Cs$_2$MoOBr$_5$ [I4mm], (100) facet, 7.5 Å film by DFT-LDA (remark: doubtful: it includes the strain energy of another functional's geometry) → surface energy 0.13 J/m²
Ti3CuAl2 [P2/m], (001) surface, 13.7 Å film by HSE (remark: doubtful: it includes the strain energy of another functional's geometry) → surface energy 1.95 J/m²
Ta$_2$CN [P$\bar{6}$m2], (11$\bar{2}$0) facet, 6.0 Å film by BEEF-vdW (remark: doubtful: it includes the strain energy of another functional's geometry) → surface energy 2.92 J/m²
Cs$_2$PtH$_4$ [P4$_2$/mnm], (100) facet, 15.2 Å film by TPSS (remark: doubtful: it includes the strain energy of another functional's geometry) → surface energy 0.15 J/m²
Ba$_3$Ge$_4$ [Immm], (100) facet, 6.4 Å film by r²SCAN → surface energy 0.50 J/m²
Sc$_2$Pt$_3$Sn [P$\bar{3}$m1], (10$\bar{1}$0) facet, 4.0 Å film by GGA-PBEsol → surface energy 1.42 J/m²
BaPdP [P6$_3$/mmc], (11$\bar{2}$0) facet, 10.4 Å film by HISS+SOC (remark: doubtful: it includes the strain energy of another functional's geometry) → surface energy 0.88 J/m²
La$_2$Ni [C2/m], (110) facet, 7.0 Å film by GGA-PBEsol (remark: doubtful: the cells may differ in a second way, such as a distortion that only some of them made, so their differences needn't come from the stated change) → surface energy 0.89 J/m²
Pt3Ni2Al [Cmmm], (010) surface, 5.8 Å film by r²SCAN (remark: doubtful) → surface energy 2.06 J/m²
Mg$_2$TaN$_3$ [Cmc2$_1$], (100) facet, 5.1 Å film by rev-vdW-DF2 (remark: doubtful: it includes the strain energy of another functional's geometry) → surface energy 1.46 J/m²
RuCoNi [I4mm], (100) facet, 10.2 Å film by MACE-MPA-0 (machine-learned potential) → surface energy 2.53 J/m²
cerium disulfide [P4/nmm], (100) facet, 16.0 Å film by r²SCAN → surface energy 0.28 J/m²
ScGaAl [Pnma], (010) surface, 8.1 Å film by BEEF-vdW (remark: doubtful: it includes the strain energy of another functional's geometry) → surface energy 1.36 J/m²
Sc$_5$Ru$_4$In [P4/mmm], (110) facet, 9.1 Å film by PET-MAD-S 1.6 (machine-learned potential) → surface energy 1.91 J/m²
Cr8Co [I4/mmm], (100) surface, 8.4 Å film by GGA-PBEsol (remark: doubtful) → surface energy 3.67 J/m²
K$_2$VCl$_3$F [Immm], (010) facet, 4.9 Å film by r²SCAN+rVV10 (remark: not the ground state; doubtful: it includes the strain energy of another functional's geometry) → surface energy 0.35 J/m²
YZrZn$_2$ [Fm$\bar{3}$m], (110) facet, 9.6 Å film by DFT-LDA (remark: doubtful: it includes the strain energy of another functional's geometry) → surface energy 1.49 J/m²
Ca$_2$CrN$_3$ [P$\bar{1}$], (100) facet, 9.4 Å film by r²SCAN → surface energy 1.17 J/m²
Ta$_3$NbMn$_2$ [P4/mmm], (110) facet, 8.7 Å film by HSE (remark: doubtful: it includes the strain energy of another functional's geometry) → surface energy 3.12 J/m²
CaAg2ZnF8 [C2/m], (010) surface, 10.3 Å film by HSE (remark: doubtful: it includes the strain energy of another functional's geometry) → surface energy 0.18 J/m²
BeCd4SSe4 [R3m], (11-20) surface, 8.2 Å film by r²SCAN+D3(BJ) (remark: doubtful: it includes the strain energy of another functional's geometry) → surface energy 0.40 J/m²
Co$_4$Pt$_4$Ni [I4/mmm], (100) facet, 7.9 Å film by GAM → surface energy 1.96 J/m²
Mg$_2$SeTe [R$\bar{3}$m], (11$\bar{2}$0) facet, 12.1 Å film by MACE-MPA-0 (machine-learned potential) → surface energy 0.39 J/m²
Pd4Cu5 [I4/mmm], (110) surface, 17.0 Å film by r²SCAN → surface energy 1.70 J/m²
CsTiSeS$_2$ [P$\bar{1}$], (110) facet, 10.3 Å film by GGA-PBEsol → surface energy 0.64 J/m²
HfCu$_2$ [I4/mmm], (110) facet, 11.5 Å film by vdW-DF-cx (remark: doubtful: it includes the strain energy of another functional's geometry) → surface energy 1.86 J/m²
PrAgSb$_2$ [P4/nmm], (100) facet, 6.5 Å film by MACE-MPA-0 (machine-learned potential) → surface energy 0.89 J/m²
Zr6Ru5Pd [Immm], (001) surface, 13.8 Å film by r²SCAN+rVV10 (remark: doubtful: it includes the strain energy of another functional's geometry) → surface energy 2.35 J/m²
Sc$_2$HfIr$_2$ [P$\bar{3}$m1], (11$\bar{2}$0) facet, 4.5 Å film by GGA-PBEsol → surface energy 1.73 J/m²
ZrNi$_2$Si$_2$ [I4/mmm], (100) facet, 11.2 Å film by HSE (remark: doubtful: it includes the strain energy of another functional's geometry) → surface energy 2.50 J/m²
VRuNiGa [I$\bar{4}$m2], (100) facet, 3.8 Å film by HSE (remark: doubtful: it includes the strain energy of another functional's geometry) → surface energy 2.45 J/m²
LaPd$_4$Ge$_2$ [P4$_2$/mnm], (001) facet, 7.9 Å film by PET-OMat-S (machine-learned potential) → surface energy 1.22 J/m²